Calculated properties

We ran TASK on interstitial H near the interface of fully strained Si₀.₅Ge₀.₅ on Si(001) (7.4 Å from interface 1 on the Si₀.₅Ge₀.₅ side, q = +1: bonded to 1 Ge and 1 Si, q = -1: bonded to 1 Si) (remark: one site in one model; one charge is only metastable; the same calculation in HSE06 missed its lab check) and found that its (0/-1) charge transition level above the VBM of Si₀.₅Ge₀.₅ is -0.18 eV.
We ran TASK on a Ge•(Si₂Ge) dangling bond near the relaxed Si₀.₅Ge₀.₅(001)/SiO₂ boundary (depth in Si₀.₅Ge₀.₅ = 0.9 Å, relative to interface 1) (remark: one site in one model; one charge is only metastable; the same calculation in HSE06 failed its lab check on Si and SiC) and found that its (+1/0) charge transition level above the VBM of Si₀.₅Ge₀.₅ is -0.67 eV.